{"compound": "rhombohedral La2SnAs(10-14) surface", "space_group": "No. 166", "method": "RPBE", "RPBE ΔE_ads(*H) [eV]": -0.23}
{"compound": "orthorhombic MgPd2", "space_group": "No. 62", "method": "RPBE", "RPBE ΔE_ads(*H) [eV]": -0.423, "RPBE-calculated adsorption energy E_ads for CO [eV]": -1.44, "RPBE adsorption energy difference ΔE_H − ΔE_CO [eV]": 1.02}